Computed values

Q: What does LAK ΔSCF on r2SCAN geometries give for a Zn atom (neighbours O at 1.92, 1.93, 2.06 and 2.18 Å; nearest metal Zn at 2.86 Å; 2.28 Å from the defect) at an O vacancy (charge +2; the missing O was bonded to 1 In, 1 Ga and 2 Zn; nearest metals Zn at 2.1 Å, In at 2.2 Å, Zn at 2.3 Å, Ga at 2.6 Å and Ga at 3.6 Å) in a-InGaZnO4 (cooling rate 3 K/ps) (remark: not checked against measurements; a learned potential made the glass; includes a lasting rearrangement of the glass; without the cell's charged background, about 0.2 eV higher per unit of positive charge)?
A: The zinc 2p core-level binding energy minus its mean value in the film without defects is 0.56 eV.